TiAlBr$_6$ (titanium aluminum bromide) (R$\bar{3}$, #148) / r²SCAN / enthalpy of formation: -1.35 eV/atom
intermetallic Mg$_4$Pt$_2$PdAg (R$\bar{3}$m, #166) / PET-OMat-S (machine-learned potential) / enthalpy of formation: -0.68 eV/atom
orthorhombic SnTi$_3$ / r²SCAN / enthalpy of formation: -0.33 eV/atom
intermetallic RuCu$_2$Pt$_2$Pd$_4$ (Imm2, #44) / PET-OMat-S (machine-learned potential) / enthalpy of formation: 0.01 eV/atom
W$_2$S$_3$Se (R3m, #160), R3m ordering, 5% unlike pairs / r2SCAN+D3(BJ) / enthalpy of formation: -0.89 eV/atom
TaTi$_7$N$_4$ (tantalum titanium nitride) (P3m1, #156) / MACE-MPA-0 (machine-learned potential) / enthalpy of formation: -1.29 eV/atom
Ni$_6$TeSe$_7$ (Cm, #8) / HSE (remark: doubtful: it includes the strain energy of another functional's geometry) / enthalpy of formation: -0.25 eV/atom
Tl$_3$BiTe$_4$ (thallium bismuth telluride) (I4/mmm, #139) / RPA@r2SCAN / enthalpy of formation: -0.20 eV/atom